First-principles data

DFT-HSE06 run on NbVTe2Cl6O2F8 (space group Pm, monoclinic) finished: computed band gap with spin-orbit coupling = 4.23 eV